First-principles data

the Ta-terminated rock-salt TaN(111) / Si-terminated fluorite CoSi2(111) junction (listed from the bottom up, matched at 13:9 surface cells, strained by up to 0.3%, each crystal's close-packed rows turned from the last one's by 14°) was studied in r²SCAN (remark: an idealized interface), where its net Bader charge per area of the lower TaN equals 5.0 e/nm² and its net Bader charge per area of the upper CoSi2 equals -5.0 e/nm².